DFT results

Within r2SCAN, an O atom (bonded to 2 In and 2 Ga; 2.74 Å from the defect) at interstitial H (charge +1; as a hydroxyl; nearest metals Ga at 2.4 Å, Ga at 2.6 Å, Ga at 2.6 Å, In at 2.6 Å and In at 2.9 Å) in amorphous In-Ga-Zn-O (In:Ga:Zn = 3:2:1) (remark: not checked against measurements; a learned potential made the glass; without the cell's charged background, about 0.2 eV higher per unit of positive charge; with the core hole its sign may differ) is found to have a ΔE_B(O 1s, initial state) with respect to the pristine-film O average of 0.59 eV and an O 1s binding energy shift in the initial-state approximation, relative to the same atom without the defect of 0.20 eV. An O atom (bonded to 3 In; 3.13 Å from the defect) at interstitial H (charge -1; as a hydroxyl; nearest metals Ga at 2.5 Å, In at 2.7 Å, In at 2.9 Å, In at 2.9 Å and In at 2.9 Å) in amorphous In-Ga-Zn-O (In:Ga:Zn = 10:1:1) was studied in r2SCAN (remark: not checked against measurements; a learned potential made the glass; metals trap two of the electrons, and in HSE06 such forms are almost never as stable as charge +1; without the cell's charged background, about 0.2 eV higher per unit of positive charge; with the core hole its sign may differ), where its ΔE_B(O 1s, initial state) with respect to the pristine-film O average equals -1.02 eV and its O 1s binding energy shift in the initial-state approximation, relative to the same atom without the defect equals -0.10 eV. Within r2SCAN, an O atom (bonded to 1 In and 2 Ga; 2.54 Å from the defect) at an O vacancy (charge +2; the missing O was bonded to 1 In, 2 Ga and 1 Zn; nearest metals In at 2.1 Å, Zn at 2.3 Å, Ga at 2.4 Å, Ga at 2.4 Å and In at 2.8 Å) in amorphous In-Ga-Zn oxide (In:Ga:Zn = 1:3:2) (remark: not checked against measurements; a learned potential made the glass; without the cell's charged background, about 0.2 eV higher per unit of positive charge; with the core hole its sign may differ) is found to have a ΔE_B(O 1s, initial state) with respect to the pristine-film O average of 0.19 eV and an O 1s binding energy shift in the initial-state approximation, relative to the same atom without the defect of 0.44 eV. An O atom (bonded to 3 In and 1 Ga; to 2 In and 1 Ga without the defect; 3.79 Å from the defect) at an O vacancy holding one H (charge +1; as H on metal; the missing O was bonded to 3 In and 1 Ga; nearest metals In at 2.1 Å, Ga at 2.2 Å, In at 2.2 Å, In at 2.5 Å and In at 3.4 Å) in amorphous In-Ga oxide (In:Ga = 3:1) was studied in r2SCAN (remark: not checked against measurements; a learned potential made the glass; without the cell's charged background, about 0.2 eV higher per unit of positive charge; with the core hole its sign may differ), where its ΔE_B(O 1s, initial state) with respect to the pristine-film O average equals 0.18 eV and its O 1s binding energy shift in the initial-state approximation, relative to the same atom without the defect equals 0.09 eV. Within r2SCAN, an O atom (bonded to 2 Ga and 1 Zn; 3.34 Å from the defect) at an O vacancy (charge 0; the missing O was bonded to 2 Ga and 1 Zn; nearest metals Zn at 1.5 Å, Ga at 1.6 Å, Ga at 1.8 Å, Ga at 3.1 Å and Ga at 3.3 Å) in non-crystalline Ga-Zn oxide of metal composition Ga:Zn = 2:1 (remark: not checked against measurements; a learned potential made the glass; with the core hole its sign may differ) is found to have a ΔE_B(O 1s, initial state) with respect to the pristine-film O average of -0.05 eV and an O 1s binding energy shift in the initial-state approximation, relative to the same atom without the defect of -0.04 eV. Within r2SCAN, an O atom (bonded to 2 In and 2 Ga; 3.82 Å from the defect) at interstitial H (charge -1; as a hydroxyl; nearest metals Ga at 2.6 Å, Ga at 2.7 Å, In at 2.7 Å, In at 2.8 Å and In at 3.2 Å) in amorphous In-Ga-Zn oxide (In:Ga:Zn = 3:1:1) (remark: not checked against measurements; a learned potential made the glass; metals trap two of the electrons, and in HSE06 such forms are almost never as stable as charge +1; without the cell's charged background, about 0.2 eV higher per unit of positive charge; with the core hole its sign may differ) is found to have a ΔE_B(O 1s, initial state) with respect to the pristine-film O average of 0.51 eV and an O 1s binding energy shift in the initial-state approximation, relative to the same atom without the defect of -0.09 eV. An O atom (bonded to 4 Zn; 3.93 Å from the defect) at an O vacancy (charge 0; the missing O was bonded to 4 Zn; nearest metals Zn at 1.7 Å, Zn at 1.8 Å, Zn at 2.0 Å, Zn at 3.1 Å and Zn at 3.3 Å) in non-crystalline Ga-Zn oxide of metal composition Ga:Zn = 1:2 was studied in r2SCAN (remark: not checked against measurements; a learned potential made the glass; with the core hole its sign may differ), where its ΔE_B(O 1s, initial state) with respect to the pristine-film O average equals -0.18 eV and its O 1s binding energy shift in the initial-state approximation, relative to the same atom without the defect equals 0.18 eV. An O atom (bonded to 1 In, 1 Ga and 1 Zn; 2.98 Å from the defect) at interstitial H (charge -1; as H on metal; nearest metals Ga at 1.7 Å, Zn at 1.7 Å, Zn at 2.7 Å, Ga at 3.3 Å and Ga at 3.3 Å) in InGaZnO₄ in the amorphous phase was studied in r2SCAN (remark: not checked against measurements; a learned potential made the glass; usually not the lowest form at this charge; includes a lasting rearrangement of the glass; without the cell's charged background, about 0.2 eV higher per unit of positive charge; with the core hole its sign may differ), where its ΔE_B(O 1s, initial state) with respect to the pristine-film O average equals -0.07 eV and its O 1s binding energy shift in the initial-state approximation, relative to the same atom without the defect equals -0.06 eV.